compound & system & functional & remark & result \\
\hline
F-terminated amorphous HfO2 (6.7 F nm⁻²) & reaction F* + MoO2Cl2 → MoO2FCl2* (bound by one of its O in the place of that F), slab cell with a surface area of 1.19 nm² & r2SCAN+rVV10 & one patch of a glass that a learned potential made; the slab has a lower form & partial charge of the reacting Hf atom at the transition state from Bader analysis 2.80 e; partial charge of the reacting F atom at the transition state from Bader analysis -0.70 e; partial charge of the reacting Mo atom at the transition state from Bader analysis 2.62 e; partial charge of the reacting O atom at the transition state from Bader analysis -0.99 e \\
bare cubic TaN(100), distorted & reaction HfCl4 → HfCl3* + Cl* at a full inhibitor layer of aniline (bound by aniline → C6H6N* + ½ H2; 3.9 per nm²), less one molecule per cell,, 1.54 nm² cell & r2SCAN+rVV10 & its electronic state is in doubt; the ideal slab's distortion is peculiar to this cell & partial charge of the reacting Hf atom at the transition state from Bader analysis 2.19 e; partial charge of the reacting Cl atom at the transition state from Bader analysis -0.69 e \\
model native oxide of Mo: a-MoO3, 4.1 OH nm⁻² & reaction Hf(MeCp)2Me2 → HfC13H17* + CH3* (Hf(MeCp)2Me2 = dimethylbis(methylcyclopentadienyl)hafnium), slab cell with a surface area of 1.46 nm² & r2SCAN+rVV10 & its electronic state is in doubt; one patch of a glass that a learned potential made & partial charge of the reacting Hf atom at the transition state from Bader analysis 2.13 e; partial charge of the reacting C atom at the transition state from Bader analysis -0.12 e \\
bare WC(0001), ending in W & reaction HfCl4 → HfCl3* + Cl* at a full inhibitor layer of (dimethylamino)trimethylsilane (bound by SiMe3(NMe2) → SiC4H12N* + CH3*; 1.1 per nm²), 0.88 nm² cell & r2SCAN+rVV10 & - & partial charge of the reacting Hf atom at the transition state from Bader analysis 1.85 e; partial charge of the reacting Cl atom at the transition state from Bader analysis -0.69 e \\